According to r2SCAN+rVV10, C12H11ClN4O in P-1 has an electron occupation of the 2p subshell per nitrogen atom of 3.8, a mean energy of the filled nitrogen 2p states measured from the valence band edge of -4.47 eV, an electron occupation of the 3p subshell per chlorine atom of 5.1 and a mean energy of the filled chlorine 3p states measured from the valence band edge of -3.43 eV.
According to r2SCAN+U+rVV10 shifted to the HSE06 gap, TlRhVCl6 (thallium rhodium vanadium chloride) in P312 has a refractive index for 589 nm light polarised normal to the c axis of 2.08 and a refractive index along the c axis at 589 nm of 1.82.
At the DFT (r2SCAN) level, intermetallic CaAgGa2Al2 in P-3m1 shows a DOS at the Fermi level of 0.29 per eV per atom.
At the r2SCAN+rVV10 level, C14H32Cl8Fe2N4O6 in P-1 shows a zz component of the Fe electric-field-gradient tensor in its principal axis system of -1.35 ×10²¹ V/m² and a Fe-site field-gradient asymmetry parameter of 0.32.
According to hybrid DFT (HSE06), Na2LaBr4 in Imma has a calculated energy gap of 0.00 eV.
At the r2SCAN+rVV10 level, (C6H8N4)Cl2 in C2/m shows a ⟨q_Bader⟩(C) of 0.67 e, a ⟨q_Bader⟩(H) of 0.36 e, a ⟨q_Bader⟩(N) of -1.34 e and a ⟨q_Bader⟩(Cl) of -0.76 e.
At the r2SCAN+rVV10 level, C8H9NO5S in P-1 shows a second-order elastic constant C24 of -4.9 GPa, a second-order elastic constant C25 of 1.2 GPa, a second-order elastic constant C26 of -2.4 GPa, a second-order elastic constant C34 of -1.5 GPa, a second-order elastic constant C35 of -5.7 GPa and a second-order elastic constant C36 of 0.4 GPa.
At the DFT (r2SCAN) level, intermetallic Ta2Zn3Al in P63/mmc shows an electron occupation of the 5d subshell per tantalum atom of 4.4, a Ta 5d-band center vs. EF (occupied states) of -1.72 eV, an electron occupation of the 3d subshell per zinc atom of 9.9, a Zn 3d-band center vs. EF (occupied states) of -7.64 eV, an electron occupation of the 3p subshell per aluminum atom of 3.1 and an Al 3p-band center vs. EF (occupied states) of -3.72 eV.